Sr5Pd2Ag (I4/mcm, tetragonal) / r2SCAN meta-GGA / field gradient Vzz (Pd): -6.65 ×10²¹ V/m² / field gradient's asymmetry (Pd): 0.23 / quadrupole coupling size (Pd): 106 MHz / highest NQR line (Pd): 31.5 MHz / field gradient Vzz (Ag): -5.36 ×10²¹ V/m² / field gradient's asymmetry (Ag): 0.00